Computed values

zinc-blende AlP (space group No. 216), W_Al, defect density 1e20 cm-3, +1 charge state, 2 unpaired spins, 300 K, BTE-RTA, electron-phonon scattering not included / PBEsol (partly with r2SCAN force constants) + T-matrix and Boltzmann transport (remark: the same calculation in r2SCAN missed its lab check on dopants that give free carriers; the defect's scattering is probably a little low; leaves out scattering by the defect's spin or reorientation) / phonon frequency at 50% thermal conductivity accumulation 3.4 THz / MFP below which phonons contribute 50% of the lattice thermal conductivity 63 nm
alpha-Ga2O3 (space group R-3c), In on Ga's site, neutral, 1e20 defects/cm³, 300 K, relaxation-time approximation / r2SCAN + T-matrix and Boltzmann transport (remark: this method missed its lab check) / phonon frequency at 50% thermal conductivity accumulation 2.5 THz / MFP below which phonons contribute 50% of the lattice thermal conductivity 66 nm
alpha-Al2O3, Sn_Al, defect charge +1, conc. 1E20 cm-3, temp. 300 K, relaxation-time approx., w/o free-carrier scattering / HSE06 (partly with r2SCAN force constants) + T-matrix and Boltzmann transport (remark: the same calculation in r2SCAN missed its lab check on dopants that give free carriers; the defect's scattering is probably a little low) / phonon frequency at 50% thermal conductivity accumulation 4.2 THz / MFP below which phonons contribute 50% of the lattice thermal conductivity 39 nm
diamond-cubic Ge (space group No. 227), Y_Ge, BTE-RTA, T = 300 K, off-centre Y with q = -1, n_def = 1 × 10^20 cm^-3, phonon–electron scattering omitted / r2SCAN + T-matrix and Boltzmann transport (remark: this method missed its lab check on dopants that give free carriers; rough, as an atom is too loosely held to be harmonic) / phonon frequency at 50% thermal conductivity accumulation 1.1 THz / MFP below which phonons contribute 50% of the lattice thermal conductivity 200 nm